At the r²SCAN + SOC level, half-Heusler NiZnSb (r2SCAN structure) shows an average Fermi velocity of 9.01 ×10⁵ m/s.